{"compound": "Cs4BaSrCd2As4", "space_group": "I-42m, #121", "method": "PBEsol+D3", "mh* (harmonic average over directions) [m0]": 1.915, "enthalpy of mixing ΔH_mix from the P-4m2 end members Cs2SrCdAs2 and Cs2BaCdAs2 [meV per atom]": 1.595}
{"compound": "Li3VS3Se", "space_group": "R3m, #160", "method": "DFT-r2SCAN", "remark": "doubtful", "mh* (harmonic average over directions) [m0]": 1.872}
{"compound": "GaTaO4", "space_group": "C2/m, #12", "method": "DFT-r2SCAN", "remark": "doubtful", "mh* (harmonic average over directions) [m0]": 5.206}
{"compound": "Rb4TeSSe4", "space_group": "Cm, #8", "method": "DFT-r2SCAN", "mh* (harmonic average over directions) [m0]": 2.090, "modulus of rigidity (Hill average) [GPa]": 8.44, "Young's modulus E in the Hill approximation [GPa]": 21.32, "enthalpy of mixing ΔH_mix from the Cmc21 end members Rb2TeSe2 and Rb2SSe2 [meV per atom]": 2.614, "ν_VRH": 0.263, "aggregate compressional wave velocity VP [km/s]": 2.606}
{"compound": "Mg2Al3GaS4Se4", "space_group": "P1", "method": "TASK", "remark": "doubtful", "mh* (harmonic average over directions) [m0]": 1.574}
{"compound": "CaSn2Br6", "space_group": "C2/m, #12", "system": "2D form, 3-layer stack", "method": "r²SCAN-L", "remark": "doubtful", "mh* (harmonic average over directions) [m0]": 1.544}
{"compound": "Li2SiTeSe2", "space_group": "Cmc21, #36", "method": "DFT-PBEsol", "mh* (harmonic average over directions) [m0]": 0.487, "modulus of rigidity (Hill average) [GPa]": 11.43, "Young's modulus E in the Hill approximation [GPa]": 30.30, "highest phonon frequency at q = 0 for the cell used in the calculation [cm^-1]": 453.0, "ν_VRH": 0.326, "aggregate compressional wave velocity VP [km/s]": 3.466}
{"compound": "InAlSe2", "space_group": "C2/c, #15", "method": "r²SCAN+rVV10", "mh* (harmonic average over directions) [m0]": 0.419}
{"compound": "SrGeF", "space_group": "R-3m, #166", "method": "WC", "mh* (harmonic average over directions) [m0]": 0.801}
{"compound": "Ba2AuP", "space_group": "Fm-3m, #225", "method": "optB86b-vdW", "mh* (harmonic average over directions) [m0]": 0.247}
{"compound": "Cd3HgMg2O6", "space_group": "P1, #1", "method": "DFT-r2SCAN", "mh* (harmonic average over directions) [m0]": 0.643, "enthalpy of mixing ΔH_mix from the Cmc21 end members Hg2MgO3 and Cd2MgO3 [meV per atom]": -1.202}
{"compound": "Ir3RhP8", "space_group": "P1", "method": "v2-sregTM", "mh* (harmonic average over directions) [m0]": 0.349, "median optical transition energy [eV]": 4.069}
{"compound": "Ag4Hg2SiGeSe4Te4", "space_group": "C2, #5", "method": "TASK", "mh* (harmonic average over directions) [m0]": 0.224}
{"compound": "InAl5Sb5As", "space_group": "Pm", "method": "DFT-PBEsol", "mh* (harmonic average over directions) [m0]": 0.146, "enthalpy of mixing ΔH_mix from the Pm end members InAl5Sb6 and InAl5As6 [meV per atom]": 10.74}
{"compound": "Al2B4SbPAs4", "space_group": "Cm, #8", "method": "DFT-HSE06", "mh* (harmonic average over directions) [m0]": 0.252, "modulus of rigidity (Hill average) [GPa]": 81.61, "Young's modulus E in the Hill approximation [GPa]": 195.9, "highest phonon frequency at q = 0 for the cell used in the calculation [cm^-1]": 670.6, "enthalpy of mixing ΔH_mix from the Imm2 end members AlB2PAs2 and AlB2SbAs2 [meV per atom]": 16.86, "ν_VRH": 0.200}
{"compound": "Be2SnGeP4", "space_group": "I-4, #82", "method": "DFT-HSE06", "mh* (harmonic average over directions) [m0]": 0.255}
{"compound": "Fr3Ag3Sb2", "space_group": "R-3m, #166", "method": "N12", "mh* (harmonic average over directions) [m0]": 0.649, "modulus of rigidity (Hill average) [GPa]": 6.91, "Young's modulus E in the Hill approximation [GPa]": 18.03, "second-order elastic constant C11 [GPa]": 25.90, "second-order elastic constant C12 [GPa]": 8.70, "second-order elastic constant C13 [GPa]": 9.93}
{"compound": "Ca2AsH", "space_group": "P4/nmm, #129", "method": "r²SCAN+D3(BJ)", "mh* (harmonic average over directions) [m0]": 0.583}
{"compound": "Sn3PtS8", "space_group": "P-3m1", "method": "DFT (LDA)", "mh* (harmonic average over directions) [m0]": 0.516}
{"compound": "Sn3Cl8", "space_group": "P21/c, #14", "method": "DFT-r2SCAN", "mh* (harmonic average over directions) [m0]": 1.255}
{"compound": "K2MgGeSe4", "space_group": "I-42m, #121", "method": "WC", "remark": "doubtful", "mh* (harmonic average over directions) [m0]": 1.189}
{"compound": "Cd2SnSe4", "space_group": "I-4, #82", "method": "HLE16", "remark": "doubtful", "mh* (harmonic average over directions) [m0]": 0.606}
{"compound": "AgInGeO4", "space_group": "I-4, #82", "method": "DFT-PBEsol", "remark": "doubtful", "mh* (harmonic average over directions) [m0]": 3.158}
{"compound": "ZnCd3Ge4N8", "space_group": "P1, #1", "method": "vdW-DF-C09", "mh* (harmonic average over directions) [m0]": 1.248}